First-principles data

Within r2SCAN+U, MgV5O12 (P1) is found to have a dNN(V–O) of 1.63 Å and a dNN(Mg–O) of 2.01 Å.

KBi(CO₃)₂ (C2/c, monoclinic) was studied in r²SCAN, where its dNN(C–O) equals 1.26 Å, its dNN(Bi–O) equals 2.41 Å and its dNN(K–O) equals 2.79 Å.

Rb3PtP2 (C2/c) was studied in r2SCAN+rVV10, where its P–P nearest-neighbor distance equals 2.19 Å, its dNN(Pt–P) equals 2.27 Å and its dNN(Rb–P) equals 3.31 Å.

Within r2SCAN+U, Fe₅O₄F₈ (Cmmm, orthorhombic) is found to have a dNN(Fe–O) of 1.85 Å and a dNN(Fe–F) of 1.91 Å.

Within r²SCAN, Ca₄CuAl₃ (Pmm2, orthorhombic) is found to have a dNN(Cu–Al) of 2.50 Å, an Al–Al nearest-neighbor distance of 2.70 Å, a dNN(Ca–Cu) of 3.01 Å and a dNN(Ca–Al) of 3.10 Å.

Ca2Au3Ga4Bi (P-4m2) was studied in r²SCAN, where its dNN(Au–Ga) equals 2.47 Å, its dNN(Ga–Bi) equals 2.81 Å and its dNN(Ca–Au) equals 3.34 Å.

Within r2SCAN+rVV10, C16H24N6O22 (P-1) is found to have a dNN(H–O) of 0.97 Å, a dNN(H–N) of 1.03 Å, a dNN(C–O) of 1.22 Å and a dNN(C–N) of 1.33 Å.

Within r2SCAN+rVV10, Y₅GaTe₅ (C2/m, monoclinic) is found to have a dNN(Y–Ga) of 2.90 Å and a dNN(Y–Te) of 3.01 Å.

Within r²SCAN, Cu₂ZnGaS₄ (I-42m, tetragonal) is found to have a dNN(Cu–S) of 2.28 Å, a dNN(Ga–S) of 2.29 Å and a dNN(Zn–S) of 2.33 Å.

Within r²SCAN, LaY₂Sn (Cmcm, orthorhombic) is found to have a dNN(Y–Sn) of 3.22 Å and a dNN(La–Sn) of 3.36 Å.

Within r²SCAN, Ca3NiGa3Si2 (P-62m) is found to have a dNN(Ni–Ga) of 2.67 Å, a dNN(Ga–Si) of 2.68 Å and a dNN(Ca–Ni) of 2.83 Å.

C₁₂H₁₇ClO₃ (P-1, triclinic) was studied in r2SCAN+rVV10, where its dNN(H–O) equals 0.97 Å, its dNN(C–H) equals 1.09 Å, its dNN(C–O) equals 1.21 Å, its C–C nearest-neighbor distance equals 1.49 Å and its dNN(C–Cl) equals 1.83 Å.

Sr5YTe6 (C2/m) was studied in r2SCAN+rVV10, where its dNN(Y–Te) equals 3.15 Å and its dNN(Sr–Te) equals 3.27 Å.

SrAg₆P₂ (P4/mmm, tetragonal) was studied in r²SCAN, where its P–P nearest-neighbor distance equals 2.26 Å, its dNN(Ag–P) equals 2.66 Å, its Ag–Ag nearest-neighbor distance equals 2.91 Å and its dNN(Sr–P) equals 3.18 Å.

Within r²SCAN, Mg₂AgSn (P4/mmm, tetragonal) is found to have a dNN(Mg–Ag) of 2.86 Å and a dNN(Mg–Sn) of 3.19 Å.

Within r2SCAN+rVV10, LiPu₃Cl₈ (R-3m, rhombohedral) is found to have a dNN(Li–Cl) of 2.86 Å and a dNN(Pu–Cl) of 2.89 Å.

Sr₂Cu₄GeSi₃ (P-4m2, tetragonal) was studied in r²SCAN, where its dNN(Cu–Si) equals 2.42 Å, its dNN(Cu–Ge) equals 2.48 Å and its dNN(Sr–Cu) equals 3.19 Å.

Within r²SCAN, half-Heusler TaPtGa is found to have a dNN(Pt–Ga) of 2.61 Å and a dNN(Ta–Pt) of 2.61 Å.

Within r2SCAN+rVV10, K₂Pu₃Cl₈ (C2/m, monoclinic) is found to have a dNN(Pu–Cl) of 2.80 Å and a dNN(K–Cl) of 3.01 Å.

Cr2ZrSe4 (C2/m) was studied in r²SCAN, where its dNN(Cr–Se) equals 2.53 Å and its dNN(Zr–Se) equals 2.68 Å.

CaVO₃ (P-1, triclinic) was studied in r2SCAN+U, where its dNN(V–O) equals 1.78 Å and its dNN(Ca–O) equals 2.27 Å.

Within r2SCAN+U, Tl₄HgPu₃O₁₂ (C2/m, monoclinic) is found to have a dNN(Pu–O) of 1.81 Å, a dNN(Hg–O) of 2.06 Å and a dNN(Tl–O) of 3.01 Å.

Within r²SCAN, Ga₂S₃ (P6₁22, hexagonal) is found to have a dNN(Ga–S) of 2.21 Å.

Within r²SCAN, Eu(SO4)F (Pnma) is found to have a dNN(S–O) of 1.45 Å and a dNN(Eu–F) of 2.24 Å.